{"formula": "CoPtB", "sg": "No. 43", "xc": "r²SCAN", "Co 3d contribution to N(E_F) in states per eV per Co atom": 0.91, "Pt 5d contribution to N(E_F) in states per eV per Pt atom": 0.35, "B 2p contribution to N(E_F) in states per eV per B atom": 0.14}
{"formula": "ScMg2CBi", "sg": "No. 123", "xc": "r²SCAN", "Sc 3d contribution to N(E_F) in states per eV per Sc atom": 0.17, "C 2p contribution to N(E_F) in states per eV per C atom": 0.13, "Bi 6s contribution to N(E_F) in states per eV per Bi atom": 0.003, "Bi 6p contribution to N(E_F) in states per eV per Bi atom": 0.11}
{"formula": "YMgPd2As2", "sg": "No. 194", "xc": "r²SCAN", "Y 4d contribution to N(E_F) in states per eV per Y atom": 0.26, "Pd 4d contribution to N(E_F) in states per eV per Pd atom": 0.17, "As 4s contribution to N(E_F) in states per eV per As atom": 0.016, "As 4p contribution to N(E_F) in states per eV per As atom": 0.30}
{"formula": "Sr4Pd5P5", "sg": "Cmcm", "xc": "r²SCAN", "Sr 4d contribution to N(E_F) in states per eV per Sr atom": 0.24, "Pd 4d contribution to N(E_F) in states per eV per Pd atom": 0.27, "P 3p contribution to N(E_F) in states per eV per P atom": 0.44}
{"formula": "BiZr2Se6", "sg": "No. 12", "xc": "r²SCAN+rVV10", "Zr 4d contribution to N(E_F) in states per eV per Zr atom": 0.077, "Bi 6s contribution to N(E_F) in states per eV per Bi atom": 0.081, "Bi 6p contribution to N(E_F) in states per eV per Bi atom": 0.040, "Se 4p contribution to N(E_F) in states per eV per Se atom": 0.38}
{"formula": "Sr2Au6Sn3", "sg": "P-62m", "xc": "r²SCAN", "Sr 4d contribution to N(E_F) in states per eV per Sr atom": 0.40, "Au 5d contribution to N(E_F) in states per eV per Au atom": 0.098, "Sn 5s contribution to N(E_F) in states per eV per Sn atom": 0.050, "Sn 5p contribution to N(E_F) in states per eV per Sn atom": 0.58}
{"formula": "Mn5SiC", "sg": "Cmcm", "xc": "r²SCAN", "Mn 3d contribution to N(E_F) in states per eV per Mn atom": 0.65, "Si 3p contribution to N(E_F) in states per eV per Si atom": 0.17, "C 2p contribution to N(E_F) in states per eV per C atom": 0.15}
{"formula": "YNiCuIn", "sg": "No. 216", "xc": "r²SCAN", "Y 4d contribution to N(E_F) in states per eV per Y atom": 0.81, "Ni 3d contribution to N(E_F) in states per eV per Ni atom": 0.79, "Cu 3d contribution to N(E_F) in states per eV per Cu atom": 0.15, "In 5s contribution to N(E_F) in states per eV per In atom": 0.024, "In 5p contribution to N(E_F) in states per eV per In atom": 0.55}